Simulation summary

Within hybrid DFT (HSE06), monoclinic P21/c Hf0.5Zr0.5O2 with 18.8% cation-site Bi doping and 4.69% of O sites vacant for charge compensation (stress-free, one quasi-random Hf13Zr13Bi6O61 cell) is found to have a direction-averaged clamped-strain static permittivity of 21.1, a lowest principal static dielectric constant at constant strain of 18.4, a middle eigenvalue of the static dielectric tensor at fixed strain of 20.9 and an ε_max^S (static, largest principal value) of 23.9.
Within hybrid DFT (HSE06), a V_Ge center in quartz-type germanium(IV) oxide (charge -3, spin 1/2, about C1 symmetry, nucleus: Ge with 4 O at 1.73 to 1.74 Å, 4.46 Å from the atom with the most spin) (remark: this charge is never the stable one) is found to have a germanium-73 quadrupole coupling constant (QCC) of 6.98 MHz, a quadrupolar asymmetry parameter η_Q of 0.65 and a net spin within the atom's Voronoi cell of -0.001 electrons.